Calculated properties

crystal & symmetry & case & lab value & functional & calculated smallest direct gap [eV] \\
\hline
zirconium triselenide (ZrSe$_3$) & P2$_1$/m & +3% isotropic strain within the (001) plane & - & rVV10 & 0.709 \\
yttrium orthoniobate (YNbO$_4$) & F$\bar{4}$3m & - & YNbO4 (C2/c): band gap = 4.1 eV & HSE06 hybrid DFT & 6.122 \\